DFT results

* As2CdGeK in #2: HSE06 calculated Eg 1.33 eV